Computed values

compound & space group & method & calculated bandgap [eV] \\
\hline
Li$_3$Cd$_2$SbO$_6$ & C2/m, no. 12 & DD-r2SCANH with spin-orbit coupling & 4.75 \\